Simulation summary

formula & symmetry & case & functional & remark & result \\
\hline
bare ruthenium(0001) & - & reaction acetone → C3H5O* + H* (by C-H scission), 1.01 nm² cell & rev-vdW-DF2//r2SCAN+rVV10 & not checked against measurements & reaction energy (from the separated reactants to the adsorbed products, with the surface annealed) -1.62 eV \\
PtSi & Pnma & off-center substitutional H at the Pt site & r²SCAN & not checked against measurements; the crystal distorts easily, so it may depend on the cell; may depend on the cell's size & formation energy relative to that of H's most stable site (extreme Pt-rich limit, where a native defect costs no energy) 0.84 eV; formation energy relative to that of H's most stable site (extreme Si-rich limit, where a native defect costs no energy) 0.00 eV; formation energy relative to that of H's most stable site (chemical potentials midway between their two extremes) 0.29 eV \\
AlNi3 & Pm-3m & one F atom captured by the Ni monovacancy & RPBE on rescaled r2SCAN geometries & not checked against measurements; run without spin, though r2SCAN would give the crystal moments & log10 of the vacancies per host atom needed to trap half of the F (100 °C) -33.1; log10 of the vacancies per host atom needed to trap half of the F (400 °C) -19.0; log10 of the vacancies per host atom needed to trap half of the F (800 °C) -12.5 \\
free-standing ZrO2 slab (parent phase: tetragonal P42/nmc, orientation: (100), cation layers: 8) & - & indexed on a 3.6 × 3.6 × 5.2 Å cell, with 2 H2O taken up on each face per 37 Å² cell & r2SCAN+rVV10 & not checked against measurements & mean bond length in cation layer 1 (counted from the surface, mean of both faces) 2.125 Å; mean bond length in cation layer 2 (counted from the surface, mean of both faces) 2.170 Å; mean bond length in cation layer 3 (counted from the surface, mean of both faces) 2.154 Å; mean bond length in cation layer 4 (counted from the surface, mean of both faces) 2.157 Å \\
AlN (wurtzite), Gd content 16.7% of cation sites & - & (0001) film at 0% biaxial strain, one quasi-random Al40Gd8N48 cell, uniform polarization reversal through the layered hexagonal structure & GGA-PBEsol & not checked against measurements & switching barrier 387.1 meV per formula unit; energy of the reversed state relative to the start, with the dopants left in place 6.3 meV per formula unit \\
SiH2Cl2 adsorbed on δ-Ni2Si(100) (b < a < c setting) with Ni termination & - & - & r2SCAN+rVV10//rev-vdW-DF2 & the same calculation in rev-vdW-DF2 missed its lab check on binding energies & harmonic free energy of adsorption at 10 Pa (200 °C) -0.92 eV; harmonic free energy of adsorption at 10 Pa (300 °C) -0.67 eV; harmonic free energy of adsorption at 10 Pa (400 °C) -0.42 eV \\
gaseous RhCp(C2Me2) & - & name: (2-butyne)(cyclopentadienyl)rhodium & ωB97M-V without VV10//ωB97X-D3(BJ) & not checked against measurements & mean static electronic polarizability 20.7 Å³ \\
an isolated pair of neutral Ga and Se atoms & - & lowest electronic state found, relative to the separate atoms & scalar-relativistic LDA & not checked against measurements & interaction energy (2 Å apart) -3.933 eV \\
the Cu adatom on Al/Cu-terminated θ-CuAl2(101) & - & top atoms shifted to the lowest form found in the cut's own cell & PBEsol + transition-state theory with r2SCAN vibrations & the same calculation in r2SCAN missed its lab check on pure metals' adatoms; its lowest form is Cu on Al's site plus Al adatom; a lower path may exist; this form of the face wouldn't be stable in equilibrium; the path runs obliquely to this direction & log10 of the defect's own diffusion coefficient in cm²/s at 300 °C (along [-1-11]) -11.2; log10 of the surface mass-transport diffusivity δD in cm³/s at 100 °C (along [-1-11], stoichiometric crystal) -27.1; log10 of the surface mass-transport diffusivity δD in cm³/s at 300 °C (along [-1-11], stoichiometric crystal) -21.0; log10 of the surface mass-transport diffusivity δD in cm³/s at 400 °C (along [-1-11], stoichiometric crystal) -19.3 \\
three-reactant thermal ALD of rhodium on the Rh(111) facet, with a Rh(CH2CHCH2)3 dose, then an O2 dose, then a H2 dose & - & doses: 10 Pa for 2 s then 100 Pa for 10 s then 100 Pa for 10 s, with 5 s purges & a mean-field microkinetic model on r2SCAN+rVV10//rev-vdW-DF2 (worse than guessing on published processes) & this model missed its lab check; depends on steps whose barriers are unknown; the model has no sink for the precursor's carbon, so any that stays limits growth; no sign that the precursor is stable; the slab's lower magnetic state isn't used & highest temperature of the ALD window (scanned from 50 to 400 °C) 400 °C \\
pair of neutral Ti and Tl atoms in vacuum & - & lowest electronic state found, relative to the separate atoms & scalar-relativistic PBE0 & not checked against measurements; lacks spin-orbit coupling, which matters here & interaction energy (1 Å apart) 180.5 eV; interaction energy (1.1 Å apart) 119.1 eV; interaction energy (1.2 Å apart) 79.85 eV; interaction energy (1.3 Å apart) 53.95 eV; interaction energy (1.4 Å apart) 36.67 eV; interaction energy (1.5 Å apart) 25.00 eV \\
GaN & - & Cr substituting for Ga (Cr_Ga), charge 0, spin 3/2, about C1 symmetry, nucleus: Cr with 4 N at 1.95 to 1.99 Å, part of the defect and with the most spin & PBEsol on HSE06 geometries & transition-metal guests' couplings missed their lab check; the orbital term is left out, and may be large & isotropic ⁵³Cr hyperfine coupling a 17.8 MHz; axial ⁵³Cr hyperfine coupling b (A∥ = a + 2b) 4.01 MHz \\
Si(100)-(2×1):H with one H per dimer atom & - & methylsilane adsorbed, 1.18 nm² cell & r2SCAN+rVV10 & - & change in the cell's dipole moment on adsorption (positive if its positive end points outward) 0.09 e Å; zero-point correction to the adsorption energy 0.03 eV; harmonic entropy of adsorption (250 °C, 1 bar) -129 J/(mol K) \\
Si dangling bond back-bonded to three N atoms near the interface of Si3N4 on the polar faces of Al0.25Ga0.75N & - & 1.0 Å into the amorphous Si3N4 from interface 2, the N face, (000-1), of Al0.25Ga0.75N against Si3N4, total charge 0, reaction: Si• + H2 → Si-H + H & r²SCAN & one path at one site in one model; not checked against measurements & energy of the initial state relative to the neutral dangling bond alone and H2 in the gas 0.12 eV; energy of the transition state relative to the neutral dangling bond alone and H2 in the gas 0.69 eV; reaction energy from separated reactants to separated products 0.71 eV \\
gas-phase reactant complex for Mo(CO)5 + SiH3NHSiH3 → MoH(N(SiH3)2)(CO)5 & - & singlet; second reactant: a molecular model of an imide bridge; surface modeled: silicon nitride & ωB97X-D3(BJ) & - & H-N distance (bond that the reaction breaks) 1.02 Å; H-N Mayer bond order (bond that the reaction breaks) 0.88; Mo-H distance (bond that the reaction forms) 2.79 Å; Mo-H Mayer bond order (bond that the reaction forms) 0.04; Mo-N distance (bond that the reaction forms) 2.38 Å; Mo-N Mayer bond order (bond that the reaction forms) 0.28 \\
3C-SiC & F-43m & C vacancy paired with P substituting for Si (V_C–P_Si), in its lowest form at each charge & r²SCAN & not checked against measurements & transition level above valence band (+2/+1) 0.78 eV; pressure coefficient of the transition level's height above the valence band (+2/+1) -4 meV/GPa; pressure coefficient of the transition level's depth below the conduction band (+2/+1) 1 meV/GPa \\
gaseous ZrCl4(NH3)⁻ & - & doublet, anion of: amminetetrachlorozirconium & ωB97X-D3(BJ) & - & highest Hirshfeld spin population on one Cl atom 0.06; Hirshfeld spin population on the ammine ligand 0.04 \\
cubic BAs & F-43m & interstitial Cu, charge +1, no free-carrier scattering, 1e20 defects/cm³, 300 K, relaxation-time approximation & PBEsol (partly with r2SCAN force constants) + T-matrix and Boltzmann transport & the same calculation in r2SCAN missed its lab check on dopants that give free carriers & phonon frequency (below which 50% of the heat is carried) 3.7 THz; phonon mean free path (below which 50% of the heat is carried) 250 nm \\
interstitial H in a stack of orthorhombic Hf0.5Zr0.5O2 between W(001) electrodes with 6.0 more O per nm² & - & 0.9 Å from the electrode's outer plane at interface 2, 7.5×10¹³ per cm² & GGA-PBEsol & one site in one model & number of Bader electrons that the electrode gains from the defect -0.31; Bader charge of the H atom -0.40 e \\
the reaction SiF2N(CH3)2* → SiFN(CH3)2* + F* on Ni/Si-terminated NiSi(111) & - & - & harmonic transition-state theory on optB88-vdW//rev-vdW-DF2 & the same calculation in rev-vdW-DF2 missed its lab check on barriers; no saddle, as the path falls straight to the products & log10 of the forward rate constant in s⁻¹ (200 °C) 5.5; log10 of the forward rate constant in s⁻¹ (300 °C) 7.0; log10 of the forward rate constant in s⁻¹ (400 °C) 8.0 \\
hexagonal La2O3 & - & Zn diffusing interstitially, path: the lowest for long-range travel within one plane, charge 0 & r²SCAN & not checked against measurements & migration barrier 1.01 eV; migration volume (positive if pressure raises the barrier) 23.1 Å³; slope of the migration barrier with tensile biaxial strain in the (001) plane 151 meV/%; slope of the migration barrier with tensile strain under uniaxial stress along [100] (minimum over orientations) -23 meV/%; slope of the migration barrier with tensile strain under uniaxial stress along [100] (maximum over orientations) 102 meV/% \\
AlRu & Pm-3m & free-standing (100) slab, 1.94 nm thick,, 13 atomic layers, both faces Al-terminated, 300 K, current along [011] & PBEsol + non-self-consistent spin-orbit coupling on rescaled r2SCAN geometries & not checked against measurements & ballistic conductance per width (Fermi level shifted by -0.2 eV) 30.5 G₀/nm; ballistic conductance per width (Fermi level shifted by -0.1 eV) 28.1 G₀/nm; ballistic conductance per width (Fermi level shifted by +0.1 eV) 22.6 G₀/nm; ballistic conductance per width (Fermi level shifted by +0.2 eV) 19.4 G₀/nm \\
amorphous InGaZnO4 (cooled at 3 K/ps) & - & O atom (bonded to 1 In, 1 Ga and 2 Zn; 3.78 Å from the defect) at interstitial H (charge -1; as a hydroxyl; nearest metals Zn at 2.3 Å, Zn at 2.6 Å, Zn at 2.6 Å, In at 2.7 Å and Zn at 2.9 Å) & HSE06 on r2SCAN geometries & such values missed their lab check; a learned potential made the glass; metals trap two of the electrons, and in HSE06 such forms are almost never as stable as charge +1; includes a lasting rearrangement of the glass & quadrupole coupling C_Q of ¹⁷O -3.23 MHz \\
free-standing (110) film of 7 cation layers cut from zinc blende (F-43m) AlN & - & indexed on a 4.4 × 4.4 × 4.4 Å cell, bare & r2SCAN+rVV10 & the same calculation in HSE06 missed its lab check; the k-mesh can miss a band edge & ionisation energy (from the bulk band edge, mean of both faces) 6.48 eV \\
wurtzite BeO & P63mc & N substituting for O (N_O) & DD-RSH-CAM & the host's gap may be too wide; this method missed its lab check & transition level above valence band (+2/+1) 2.52 eV; transition level below conduction band (+2/+1) 9.16 eV; transition level above valence band (+1/0) 2.83 eV; transition level below conduction band (+1/0) 8.84 eV; transition level above valence band (0/-1) 4.23 eV; transition level below conduction band (0/-1) 7.44 eV \\
RhMgLa & Pnma & r2SCAN structure, axes b < a < c & r²SCAN & - & ballistic conductance per area (across the (001) plane) 0.197 ×10¹⁵ S/m²; ballistic conductance per area (across the (100) plane) 0.259 ×10¹⁵ S/m²; ballistic conductance per area (across the (010) plane) 0.341 ×10¹⁵ S/m²; ballistic conductance per area (across the (110) plane) 0.324 ×10¹⁵ S/m²; ballistic conductance per area (across the (101) plane) 0.256 ×10¹⁵ S/m²; ballistic conductance per area (across the (011) plane) 0.338 ×10¹⁵ S/m² \\
reaction of adsorbed N,N'-dimethylacetamidinate with adsorbed HCOOH to give adsorbed N,N'-dimethylacetamidine and adsorbed HCOO on Ni(111) & - & HMe-amd: N,N'-dimethylacetamidine, Me-amd: N,N'-dimethylacetamidinate & rev-vdW-DF2 & this method missed its lab check & activation barrier from the separately adsorbed reactants 0.34 eV \\
gaseous In(C5Me5) & - & name: (pentamethylcyclopentadienyl)indium & ωB97X-D3(BJ) & - & In-C distance (center to ligand) 2.554 Å \\
the gas-phase reaction Ti(iPr)Cl3 → TiHCl3 + propene & - & - & r2SCAN-D4//PBE0-D3(BJ) & not checked against measurements & reaction enthalpy at 298 K 148.7 kJ/mol \\
β-Ga2O3 & - & Ni substituting for Ga (Ni_Ga), charge -1, spin 1, on the Ga site with 6 O at a mean 2.00 Å, about Cs symmetry, nucleus: O with 3 Ga at 1.84 to 2.03 Å and 1 Ni at 2.13 Å, 2.13 Å from the atom with the most spin, mean of 2 alike & DD-PBE0 on HSE06 geometries & - & isotropic ¹⁷O hyperfine coupling a -19.0 MHz; axial ¹⁷O hyperfine coupling b (A∥ = a + 2b) -3.89 MHz; quadrupole coupling eQVzz/h of ¹⁷O -3.05 MHz; net spin on the atom (in its Voronoi cell) 0.035 electrons \\
cubic Sc2O3 & - & F substituting for O (F_O), in its lowest form at each charge & r²SCAN & the supercell may bias an open shell's anisotropy; not checked against measurements & lowest principal value of the elastic dipole (positive if it expands the crystal) (charge 0) 3.2 eV; middle principal value of the elastic dipole (positive if it expands the crystal) (charge 0) 4.3 eV; highest principal value of the elastic dipole (positive if it expands the crystal) (charge 0) 4.8 eV \\
ZrO2:Al (18.8 cat%) in the monoclinic P21/c phase with compensating V_O on 4.69% of sites & - & stress-free, one quasi-random Zr26Al6O61 cell & r2SCAN+rVV10 & - & monoclinic angle 98.2 degrees; volume per cation site 33.72 Å³ \\